Calculated properties

At the DFT (PBEsol) level, the (100) surface of WTiSiGe3 (space group C2) (8.4 Å film) shows a DOS near E_F (about ±0.2 eV) of 0.520 states/eV per atom.
At the r2SCAN meta-GGA level, the (001) facet of NiPdY4 (space group C2/c, No. 15) (7.7 Å thin film) shows a DOS near E_F (about ±0.2 eV) of 1.141 states/eV per atom.
According to DFT (PBEsol), the (101) facet of In2Rh (space group I4/mcm, No. 140) (8.6 Å thin film) (remark: doubtful: the cells may differ in a second way, such as a distortion that only some of them made, so their differences needn't come from the stated change) has a DOS near E_F (about ±0.2 eV) of 0.691 states/eV per atom.
According to MS-PBEl, the (10-10) surface of RhPdO2 (space group R-3m) (4.4 Å film) has a DOS near E_F (about ±0.2 eV) of 0.642 states/eV per atom.